DFT results

* N₂O on Cu(111): rev-vdW-DF2 r(N–N) within the adsorbate 1.14 Å, internal N-O bond length of the adsorbate 1.19 Å
* N2 adsorbed on Si-terminated PtSi(011) (axes b < a < c): rev-vdW-DF2 r(N–N) within the adsorbate 1.10 Å